Calculated properties

| Formula | Space group | System | Method | Remark | Electronic DOS in a window of about ±0.4 eV centered on the Fermi energy [states/eV per atom] |
|---|---|---|---|---|---|
| Cu3Ga4PdY2 | P-4m2 | - | HSE06 hybrid DFT | - | 0.405 |
| Al3La2SiZn4 | P-4m2 | neutral Va_Si, 40-atom cell | SG4 | - | 0.328 |
| GeLaRu | P4/nmm | - | r²SCAN+SOC | - | 0.669 |
| Ge3La4 | I-43d | - | M11-L | doubtful | 0.455 |
| CrMnV4 | P4/mmm | neutral Va_V (next to 1 Cr, 4 Mn and 9 V), 24-atom cell | HISS | - | 0.681 |
| Ni4RuSi10 | R-3m | - | WC | - | 0.274 |
| B20 AlPt | - | Ga_Pt, 1 in 16 | r2SCAN meta-GGA | - | 0.190 |
| RhSb2Zr6 | P31m | - | HSE06 hybrid DFT | - | 0.563 |
| Au4Pd3Sc2 | C2/m | - | HSE12 | - | 0.341 |
| TiMo3Se8 | Pmm2 | - | vdW-DF3-opt2 | - | 0.377 |
| Ti6As2O | C2/m | - | WC | - | 0.723 |
| 9R-barium ruthenate | R-3m | Se_Ru (site 1 of 2), 1 in 6 | HSE06 hybrid DFT | - | 0.124 |